Calculated properties

r²SCAN+rVV10 run on Si3N4(0001) (β phase) covered by NH2 at 6.0 per nm² and NH at 6.0 per nm², etch step (*N)2(*NH)SiF + HF(g) + HF(g) → (*N)(*NH)SiF2 + *NH + HF(g) (HF breaking the Si-N back bond (to *N), with a second HF as the proton's relay), 1.50 nm² cell (remark: not checked against measurements) finished: reaction energy (from the separated reactants to the separated products) = 0.01 eV, reaction energy (from the separated reactants to the separated products, at the best site found) = -0.34 eV, reaction energy (from the separated reactants to the adsorbed products, before desorption) = -0.35 eV
r2SCAN meta-GGA run on a Ga vacancy near the interface of Al2O3 on Ga-terminated GaAs(001), 0.1 Å into the GaAs from interface 1, the upper cation-terminated (001) face of GaAs against Al2O3, at a site bonded to 2 As + 3 O, Fermi level at the VBM of GaAs, against α-Ga (remark: one site in one model; includes a wider rearrangement of the stack; the defect moves or rebonds away from this site; not converged with the cell's size; not checked against measurements) finished: formation energy (charge +1) = 2.96 eV
r²SCAN ΔSCF on HSE06 geometries run on SiO2 on the polar faces of GaN, N atom (bonded to 1 Ge at 1.78 Å and 3 Ga at 2.04 to 2.06 Å; bonded to the added Ge; 1.3 Å into the GaN from the interface at the Ga face (0001) of GaN) at a Ga dangling bond (backed by three N) with Ge in place of the Ga (charge +2; 1.2 Å into the GaN from the interface at the Ga face (0001) of GaN) in a stack (remark: atoms' shifts narrowly missed their lab check; one small model of the interface) finished: core-level N 1s binding-energy shift (relative to the same atom without the defect) = 1.97 eV
RPBE on r²SCAN geometries run on Si(111), with one H on each top Si atom, then modified (added H: 5.2 per nm²), recoil ejection of H from the surface, kick along the outward normal to the H atom, which has 1 H-Si bond to the surface and is outermost, 1.15 nm² cell at 0 K (remark: the same calculation in r2SCAN missed its lab check on differences between elements' cohesive energies) finished: frozen-atom removal energy (to take neutral H far away with every atom frozen) = 3.69 eV
rev-vdW-DF2 run on the reaction CH3CH2I* → CH2CH2I* + H* on Mo(110) precovered with 5.3 Br per nm², 1.12 nm² cell (remark: this method missed its lab check on clean surfaces' barriers; the layer rearranges into a higher form than its reference, and a lower one may exist; any barrier to entering the layer is left out; the saddle is mainly another motion than the bond's breaking; further bonds break past the saddle) finished: energy of the transition state relative to the gas-phase reactant = -0.57 eV
RPBE on rescaled r²SCAN geometries run on Ni3Al (No. 221), V_Al–I complex, I next to 12 Ni, including the vacancy's formation, I taken from HI with release of H2, removed Al referred to the pure element (remark: not checked against measurements; run without spin, though r2SCAN would give the crystal moments) finished: solution energy (without zero-point energy) = 3.87 eV, solution energy (with zero-point energy from r2SCAN) = 3.89 eV
harmonic transition-state theory on optB88-vdW//rev-vdW-DF2 run on CHCHCCHCCH(ads) → CHCHCCHCC(ads) + H(ads) on the Ir(100) surface (remark: the same calculation in rev-vdW-DF2 missed its lab check on barriers) finished: log10 of the forward rate constant in s⁻¹ (200 °C) = 3.9, log10 of the forward rate constant in s⁻¹ (300 °C) = 5.5, log10 of the forward rate constant in s⁻¹ (400 °C) = 6.7, log10 of the backward rate constant in s⁻¹ (300 °C, per site at unit coverages) = 6.4
PBEsol ΔSCF on r²SCAN+rVV10 geometries run on distorted cubic TaN(100) without adsorbates, N atom (bonded to 2 C and Ta; one of 3 alike) of intact adsorbed Ta(NMe2)5, coverage 0.65 per nm² (remark: not checked against measurements; the thin slab distorts; the surface is metastable, as it has a lower form; partly dissociated, with a bond stretched by over 18%; the slab is probably too thin, so it may be 0.4 eV off; the hole is probably overscreened in this small cell; a charge-transfer final state, so the main line may lie higher) finished: core-level N 1s binding-energy shift (relative to N bonded to 2 C and Ta in gaseous Ta(NMe2)5, a mean over 5 such atoms, after adding the adsorbate-free surface's work function) = -0.81 eV
r²SCAN+rVV10//rev-vdW-DF2 run on SiH2I2 on CH3CH(CH3)O-covered C54 TiSi2(111) (Si-terminated, initially 4.4 CH3CH(CH3)O/nm²), 1.36 nm² cell (remark: the same calculation in rev-vdW-DF2 missed its lab check on clean surfaces; the surface itself rearranges; the layer rearranges into a lower form than its reference; an adsorbed state may be short-lived; a pose with a barely broken bond is lower; it may split as it lands; the search may have missed a lower arrangement of the layer; it binds differently on the clean surface) finished: change in adsorption energy from the clean surface (positive if weaker) = 0.14 eV
r2SCAN meta-GGA run on Ge dangling bond (backed by two Si and one Ge) with added OH near the interface of SiO2 on relaxed Si0.5Ge0.5(001), 1.4 Å into the Si0.5Ge0.5 from interface 1 (remark: one site in one model; the site was built around H, so may be tight; a lower structure may be missing; its depth differs with its charge; not checked against measurements) finished: passivation reaction energy (negative if exothermic) exchanging atoms with O2 molecules and H2 molecules (Fermi level at mid-gap of Si0.5Ge0.5) = -3.09 eV, passivation reaction energy (negative if exothermic) from H2O, releasing 1/2 H2 (Fermi level at mid-gap of Si0.5Ge0.5) = -0.61 eV
PBEsol on HSE06 geometries run on rutile TiO2 (P42/mnm), Ru on Ti's site, charge +1, spin 3/2, about D2h symmetry, nucleus: O with 1 Ru at 1.93 Å and 2 Ti at 2.00 to 2.02 Å, 1.93 Å from the atom with the most spin, mean of 4 alike finished: isotropic ¹⁷O hyperfine coupling a = -1.21 MHz, axial ¹⁷O hyperfine coupling b (A∥ = a + 2b) = 4.70 MHz, quadrupole coupling eQVzz/h of ¹⁷O = -2.89 MHz, net spin on the atom (in its Voronoi cell) = 0.175 electrons
RPBE run on diffusion of Mn through the fcc Rh lattice (remark: the same calculation in r2SCAN missed its lab check) finished: energy of the substitutional Mn above the most stable state of Mn there = 0.00 eV, energy of the pair of substitutional Mn and a vacancy on Rh sites above the most stable state of Mn there = 1.67 eV